{"formula": "HfO2", "sg": "Pca21", "case": "C on O's site next to N on O's site, charge +3, at a 3-fold site of O, C1 symmetry, atom: the defect's N, with 1 C and 3 Hf as neighbours", "xc": "DFT (r2SCAN)", "remark": "the structure may be metastable in r2SCAN", "highest local vibrational mode (LVM) frequency with only this atom allowed to move [cm⁻¹]": 1086, "ν̃_E (intermediate-stiffness axis, all other atoms fixed) [cm⁻¹]": 699, "Einstein-oscillator wavenumber ν̃_E for one atom vibrating along its axis of smallest force constant in an otherwise rigid lattice [cm⁻¹]": 343}
{"formula": "4H-SiC", "sg": "P6_3mc, no. 186", "case": "(Cl_C–As_Si) defect complex, 4H polytype, charge +2, Cs symmetry, atom: the defect's Cl, with 3 Si and 1 As as neighbours", "xc": "PBEsol at r2SCAN's lattice", "highest local vibrational mode (LVM) frequency with only this atom allowed to move [cm⁻¹]": 294}
{"formula": "GaN", "case": "(V_N–P_N) defect complex, charge -1, Cs symmetry, atom: the defect's P, with 4 Ga as neighbours", "xc": "DFT (r2SCAN)", "highest local vibrational mode (LVM) frequency with only this atom allowed to move [cm⁻¹]": 420, "ν̃_E (intermediate-stiffness axis, all other atoms fixed) [cm⁻¹]": 405, "Einstein-oscillator wavenumber ν̃_E for one atom vibrating along its axis of smallest force constant in an otherwise rigid lattice [cm⁻¹]": 400}
{"formula": "zinc-blende GaP", "sg": "F-43m", "case": "N on P's site next to a vacancy of P, charge +1, C1 symmetry, atom: the defect's N, with 4 Ga as neighbours", "xc": "DFT (r2SCAN)", "highest local vibrational mode (LVM) frequency with only this atom allowed to move [cm⁻¹]": 527, "ν̃_E (intermediate-stiffness axis, all other atoms fixed) [cm⁻¹]": 450, "Einstein-oscillator wavenumber ν̃_E for one atom vibrating along its axis of smallest force constant in an otherwise rigid lattice [cm⁻¹]": 418}